Simulation summary

15R-SiC was studied in DFT (PBEsol), where its hole effective mass m_h* harmonically averaged over directions equals 0.616 m_e. In experiments on SiC (4H, P63mc), the hole mass is 1 m_e (density-of-states).

Cd3Hg2Zn3S8 (space group P3m1, trigonal) (uniaxially strained by -1% along [0001]) was studied in DFT (PBEsol), where its hole effective mass m_h* harmonically averaged over directions equals 0.267 m_e, its elastic strain energy equals 0.663 meV atom⁻¹ and its uniaxial normal stress (compression negative) equals -0.855 GPa.

BaLuTe2Br (space group P4/mmm) was studied in WC, where its hole effective mass m_h* harmonically averaged over directions equals 0.333 m_e, its arithmetic mean of the Voigt and Reuss shear moduli equals 21.77 GPa, its E_Hill equals 55.70 GPa, its second-order elastic constant C11 equals 88.20 GPa and its second-order elastic constant C12 equals 21.04 GPa.

SnPt3S8 (space group C2/m, monoclinic) was studied in rev-vdW-DF2, where its hole effective mass m_h* harmonically averaged over directions equals 0.745 m_e.

Ba2SbTaO6 (space group C2/m, monoclinic) was studied in DFT (PBEsol) (remark: doubtful), where its hole effective mass m_h* harmonically averaged over directions equals 0.340 m_e.

Au2HgSiS2Se2 (space group Fmm2, orthorhombic) was studied in TASK (remark: doubtful), where its hole effective mass m_h* harmonically averaged over directions equals 0.168 m_e.

dolomite-type CdMgC2O6 was studied in HSE06 hybrid DFT (remark: doubtful), where its hole effective mass m_h* harmonically averaged over directions equals 2.669 m_e.

BaZn2Si2O7 (space group Cmcm, orthorhombic) (+4.5% [100]/[001] shear strain) was studied in DFT (PBEsol), where its hole effective mass m_h* harmonically averaged over directions equals 2.527 m_e, its median optical transition energy equals 10.78 eV, its elastic strain energy equals 4.454 meV atom⁻¹ and its shear stress σ_s equals 2.249 GPa.

Within HLE16, AlIn5P6 (space group P31m, trigonal) is found to have a hole effective mass m_h* harmonically averaged over directions of 0.316 m_e.

SnO (space group Pmn21, orthorhombic) (ε_biax = -1% in the (100) plane) was studied in rev-vdW-DF2, where its hole effective mass m_h* harmonically averaged over directions equals 0.902 m_e, its elastic strain energy equals 0.708 meV atom⁻¹ and its direction-averaged in-plane stress σ_ip (positive for tension) equals -0.368 GPa.

KAlSe2 (space group I4/mcm, tetragonal) (ε_biax = +2.4% in the (001) plane) was studied in PBEsol+D3(BJ) (remark: doubtful), where its hole effective mass m_h* harmonically averaged over directions equals 0.758 m_e.

Within AK13, In2Si2O7 (space group C2/m, monoclinic) (-4.5% (010) biaxial strain, out-of-plane dimension fixed) (remark: doubtful) is found to have a hole effective mass m_h* harmonically averaged over directions of 2.784 m_e.

Within r2SCAN meta-GGA, Cu3AgTiTe4 (space group I222) (-0.8% biaxial strain in the (001) plane) (remark: doubtful) is found to have a hole effective mass m_h* harmonically averaged over directions of 1.015 m_e.

Hg2Mg3S4Se (space group R3m, rhombohedral) (+1.5% [11-20]/[0001] shear strain) was studied in r2SCAN meta-GGA, where its hole effective mass m_h* harmonically averaged over directions equals 0.361 m_e, its elastic strain energy equals 0.264 meV atom⁻¹ and its shear stress σ_s equals 0.231 GPa.

Ba4Bi2S (space group I4/mmm, tetragonal) was studied in r2SCAN meta-GGA, where its hole effective mass m_h* harmonically averaged over directions equals 0.548 m_e.

Within r2SCAN+D3(BJ), SiS2-type BeBr2 is found to have a hole effective mass m_h* harmonically averaged over directions of 2.450 m_e.